We ran DFT-r2SCAN on cubic VMoTc2 (Fm-3m) and found that its net magnetic moment is 0.10 μB per atom.
We ran DFT-r2SCAN on SmCoGe2 (Cmcm) and found that its bulk modulus is 114 GPa.
When TlSe-type InGaTe2 (I4/mcm) is calculated with DFT-HSE06, the calculated band gap is 0.00 eV.
When orthorhombic CsW2O6(010) surface (Cmmm) is calculated with DFT-r2SCAN, the surface energy is 0.28 J/m².
We ran DFT-r2SCAN on triclinic LiMgMnIn13GaAs16(10-1) surface (P1) (remark: on the InAs side of (10−1), O next to In, H to As) and found that its barrier to splitting adsorbed H2O in r2SCAN is 1.09 eV, its barrier to splitting gaseous H2O in r2SCAN is 0.30 eV, its energy of H2O's fragments side by side in r2SCAN is 0.11 eV and its transition-state energy for splitting H2O in r2SCAN is 0.3 eV.
When rhombohedral Mn2InN (R-3m) is calculated with DFT-r2SCAN, the formation energy is -0.36 eV per atom.
When hexagonal LaMgCu(11-20) surface (P-62m) is calculated with DFT-r2SCAN, the surface energy is 0.94 J/m².
When Gd2Si2O7 (P21/c) is calculated with DFT-r2SCAN, the density is 6.14 g/cm³, the energy above competing phases is 12 meV/atom and the cohesive energy is 6.82 eV/atom. Experimentally, Gd2Si2O7 (Pna21) has a density of 5.46 g/cm³ (X-ray density).
When rhombohedral LiAgF6 (R-3) is calculated with DFT-HSE06, the calculated least direct gap is 3.36 eV and the calculated band gap with spin-orbit coupling is 3.36 eV.
We ran r2SCAN+rVV10 on HfW3Cl10 (C2/m) and found that its formation energy is -1.37 eV per atom.
When WZ InAs(11-20) surface is calculated with r2SCAN+rVV10, the surface energy is 0.63 J/m². Experimentally, InAs (F-43m) has a surface energy of 0.43 J/m² (single crystal, (110) face, indentation).
When orthorhombic FeGa(101) surface (Pnma) is calculated with DFT-r2SCAN, the work function is 4.19 eV.
We ran DFT-r2SCAN on rhombohedral LaAl(CN2)3 (R3c) and found that its volume is 14.2 Å³ per atom.
When cubic Sr4Al6O13 (I-43m) is calculated with DFT-HSE06, the calculated least direct gap is 4.91 eV.
We ran B3LYP on Sr15Sn(CN2)16 (R3m) and found that its calculated band gap with spin-orbit coupling is 4.26 eV and its density is 3.05 g/cm³.
We ran r2SCAN+U on La5Mo2O12 (C2) and found that its energy of a vacancy of O in a face is 4.12 eV.
We ran r2SCAN+rVV10 on CdTe2 (Pnnm) and found that its bulk modulus is 45 GPa.
When tetragonal TaRh4 (I4/m) is calculated with DFT-r2SCAN, the net magnetic moment is 0.00 μB per atom.
When cubic Ti9Pt7N2 (Pm-3m) (spin-unpolarized) is calculated with DFT-r2SCAN, the formation energy is -1.10 eV per atom.
When monoclinic B2Se3(100) surface (Cc) is calculated with DFT-r2SCAN, the surface energy is 0.34 J/m².
We ran DFT-r2SCAN on Mn3Co2As5 (P63/mmc) and found that its formation energy is -0.36 eV per atom.
We ran DFT-r2SCAN on cubic Sc2CoRu(110) surface (Fm-3m) and found that its surface energy is 1.96 J/m².
When the (105) surface of Ta3Re2 (I4/mmm) is calculated with DFT-r2SCAN, the surface energy is 3.25 J/m².
We ran DD-RSH-CAM with spin-orbit coupling on BaAgSF (P4/nmm) and found that its calculated band gap is 3.38 eV.